Computed values

Within PBEsol (partly with r2SCAN force constants) + T-matrix and Boltzmann transport, a $\mathrm{Cr_{C}}$ center in 4H-silicon carbide [P6$_3$mc] (4H polytype, quasi-cubic (k) C site, charge +1, 3 unpaired electrons, Cr relaxed off the site, like an interstitial beside a vacancy, no free-carrier scattering, 1e20 defects/cm³) (remark: the same calculation in r2SCAN missed its lab check on dopants that give free carriers; the defect's scattering is probably a little low; leaves out scattering by the defect's spin or reorientation; from a small supercell, whose images affect the defect strongly) is found to have an in-plane (⊥ c) lattice thermal conductivity at 300 K of 135 W/m·K and a lattice thermal conductivity along the c axis at 300 K of 129 W/m·K.

A $\mathrm{H_{i}}$ center in diamond (carbon) (charge -1, no free-carrier scattering, 1e20 defects/cm³) was studied in r2SCAN + T-matrix and Boltzmann transport (remark: this method missed its lab check on dopants that give free carriers), where its phonon thermal conductivity k$_{ph}$ at 300 K for a Casimir length of 20 nm equals 68.6 W/m·K, its phonon thermal conductivity k$_{ph}$ at 300 K for a Casimir length of 100 nm equals 216 W/m·K and its phonon thermal conductivity k$_{ph}$ at 300 K for a Casimir length of 1000 nm equals 551 W/m·K.

Within PBEsol (partly with r2SCAN force constants) + T-matrix and Boltzmann transport, Sr on Ga's site in wurtzite GaN [P63mc] (charge -1, no free-carrier scattering, 1e20 defects/cm³, averaged over directions) (remark: the same calculation in r2SCAN missed its lab check on dopants that give free carriers; the defect's scattering is probably a little low; from a small supercell, whose images affect the defect strongly) is found to have a lattice thermal conductivity at 300 K with defect scattering from force-constant changes only of 100 W/m·K.

A $\mathrm{Be_{Al}}$ center in corundum (aluminum oxide) (charge -1, Be relaxed off the site, no free-carrier scattering, 1e20 defects/cm³, averaged over directions) was studied in PBEsol (partly with r2SCAN force constants) + T-matrix and Boltzmann transport (remark: the same calculation in r2SCAN missed its lab check on dopants that give free carriers; the defect's scattering is probably a little low), where its lattice thermal conductivity at 300 K with defect scattering from force-constant changes only equals 31.2 W/m·K.

Within PBEsol (partly with r2SCAN force constants) + T-matrix and Boltzmann transport, a $\mathrm{N_{O}}$ center in alpha-beryllium oxide (neutral, 1 unpaired electron, 1e20 defects/cm³) (remark: the same calculation in r2SCAN missed its lab check; leaves out scattering by the defect's spin or reorientation) is found to have an in-plane (⊥ c) lattice thermal conductivity at 300 K of 193 W/m·K and a lattice thermal conductivity along the c axis at 300 K of 185 W/m·K.

A $\mathrm{F_{As}}$ center in zinc-blende boron arsenide (charge -1, 1 unpaired electron, F relaxed off the site, no free-carrier scattering, 1e20 defects/cm³) was studied in PBEsol (partly with r2SCAN force constants) + T-matrix and Boltzmann transport (remark: the same calculation in r2SCAN missed its lab check on dopants that give free carriers; leaves out scattering by the defect's spin or reorientation), where its phonon thermal conductivity k$_{ph}$ at 300 K for a Casimir length of 20 nm equals 15.4 W/m·K, its phonon thermal conductivity k$_{ph}$ at 300 K for a Casimir length of 100 nm equals 32.0 W/m·K and its phonon thermal conductivity k$_{ph}$ at 300 K for a Casimir length of 1000 nm equals 50.1 W/m·K.

A $\mathrm{Y_{In}}$ center in ZB indium phosphide (neutral) was studied in HSE06 (partly with r2SCAN force constants) + T-matrix and Boltzmann transport (remark: the same calculation in r2SCAN missed its lab check), where its κ$_{ph}$ (T = 300 K, n$_{def}$ = 1 × 10¹⁷ cm⁻³) equals 71.4 W/m·K, its κ$_L$ at 300 K with 1 × 10¹⁸ defects/cm³ equals 69.0 W/m·K, its phonon thermal conductivity at 300 K and a defect density of 1 × 10¹⁹ cm⁻³ equals 54.9 W/m·K, its lattice thermal conductivity (LTC) with 1 × 10^20 defects/cm^3 at T = 300 K equals 30.7 W/m·K and its k$_L$ (300 K, defect conc. 1e21 cm⁻³) equals 14.0 W/m·K.

A $\mathrm{C_{i}}$ center in diamond cubic silicon (charge +1, 1 unpaired electron, no free-carrier scattering) was studied in r2SCAN + T-matrix and Boltzmann transport (remark: this method missed its lab check on dopants that give free carriers; leaves out scattering by the defect's spin or reorientation; rough, as it's largely extrapolated to long waves), where its k$_L$ (300 K, defect conc. 1e21 cm⁻³) equals 29.2 W/m·K.

A $\mathrm{Mn_{Mg}}$ center in magnesium oxide (MgO) [Fm-3m] (charge +2, 3 unpaired electrons, no free-carrier scattering, 1e20 defects/cm³) was studied in PBEsol (partly with r2SCAN force constants) + T-matrix and Boltzmann transport (remark: the same calculation in r2SCAN missed its lab check on dopants that give free carriers; the defect's scattering is probably a little low; leaves out scattering by the defect's spin or reorientation), where its phonon thermal conductivity k$_{ph}$ at 300 K for a Casimir length of 20 nm equals 17.1 W/m·K, its phonon thermal conductivity k$_{ph}$ at 300 K for a Casimir length of 100 nm equals 26.8 W/m·K and its phonon thermal conductivity k$_{ph}$ at 300 K for a Casimir length of 1000 nm equals 36.0 W/m·K.

Within PBEsol (partly with r2SCAN force constants) + T-matrix and Boltzmann transport, a $\mathrm{W_{Ga}}$ center in β-gallium(III) oxide (octahedral Ga site, charge +3, no free-carrier scattering, 1e20 defects/cm³, averaged over directions) (remark: the same calculation in r2SCAN missed its lab check on dopants that give free carriers; the change in the bonds probably reaches beyond the atoms calculated) is found to have a κ$_L$ (300 K, defect mass perturbation only) of 14.4 W/m·K.

Within HSE06 (partly with r2SCAN force constants) + T-matrix and Boltzmann transport, Ge on B's site in zinc-blende BP [F-43m] (charge +1, no free-carrier scattering, 1e20 defects/cm³) (remark: the same calculation in r2SCAN missed its lab check on dopants that give free carriers; from a small supercell, whose images affect the defect strongly) is found to have a phonon thermal conductivity k$_{ph}$ at 300 K for a Casimir length of 20 nm of 27.9 W/m·K, a phonon thermal conductivity k$_{ph}$ at 300 K for a Casimir length of 100 nm of 62.3 W/m·K and a phonon thermal conductivity k$_{ph}$ at 300 K for a Casimir length of 1000 nm of 105 W/m·K.

Ge on In's site in bixbyite In2O3 [Ia-3] (S6-symmetric In site, charge +1, no free-carrier scattering, 1e20 defects/cm³) was studied in PBEsol (partly with r2SCAN force constants) + T-matrix and Boltzmann transport (remark: the same calculation in r2SCAN missed its lab check on dopants that give free carriers; the defect's scattering is probably a little low), where its phonon thermal conductivity k$_{ph}$ at 300 K for a Casimir length of 20 nm equals 3.47 W/m·K, its phonon thermal conductivity k$_{ph}$ at 300 K for a Casimir length of 100 nm equals 5.80 W/m·K and its phonon thermal conductivity k$_{ph}$ at 300 K for a Casimir length of 1000 nm equals 9.76 W/m·K.

A $\mathrm{F_{i}}$ center in zincite (zinc oxide) (charge -1, no free-carrier scattering, 1e20 defects/cm³, averaged over directions) was studied in HSE06 (partly with r2SCAN force constants) + T-matrix and Boltzmann transport (remark: the same calculation in r2SCAN missed its lab check on dopants that give free carriers; the defect's scattering is probably a little low), where its LTC at 300 K with the defect modelled as massless and altering only the interatomic force constants equals 43.3 W/m·K.

A $\mathrm{Sb_{Sn}}$ center in rutile tin dioxide (charge +1, no free-carrier scattering, 1e20 defects/cm³) was studied in r2SCAN + T-matrix and Boltzmann transport (remark: this method missed its lab check on dopants that give free carriers; the defect's scattering is probably a little low), where its in-plane (⊥ c) lattice thermal conductivity at 300 K equals 39.1 W/m·K and its lattice thermal conductivity along the c axis at 300 K equals 57.6 W/m·K.

Within r2SCAN + T-matrix and Boltzmann transport, Nb on Zn's site in ZnInGaO4 [R3m] (ordered model, charge +3, no free-carrier scattering, 1e20 defects/cm³) (remark: this method missed its lab check on dopants that give free carriers; the defect's scattering is probably a little low; the real, disordered material conducts heat much less well) is found to have an in-plane (⊥ c) lattice thermal conductivity at 300 K of 19.4 W/m·K and a lattice thermal conductivity along the c axis at 300 K of 14.1 W/m·K.

A $\mathrm{Ta_{Al}}$ center in wurtzite aluminum nitride (neutral, 2 unpaired electrons, 1e20 defects/cm³, averaged over directions) was studied in r2SCAN + T-matrix and Boltzmann transport (remark: this method missed its lab check; leaves out scattering by the defect's spin or reorientation), where its κ$_L$ (300 K, defect mass perturbation only) equals 122 W/m·K and its lattice thermal conductivity at 300 K with defect scattering from force-constant changes only equals 197 W/m·K.

La on Al's site in zinc-blende AlAs [F-43m] (neutral, 1e20 defects/cm³) was studied in PBEsol (partly with r2SCAN force constants) + T-matrix and Boltzmann transport (remark: the same calculation in r2SCAN missed its lab check; from a small supercell, whose images affect the defect strongly), where its phonon thermal conductivity k$_{ph}$ at 300 K for a Casimir length of 20 nm equals 5.88 W/m·K, its phonon thermal conductivity k$_{ph}$ at 300 K for a Casimir length of 100 nm equals 11.1 W/m·K and its phonon thermal conductivity k$_{ph}$ at 300 K for a Casimir length of 1000 nm equals 16.3 W/m·K.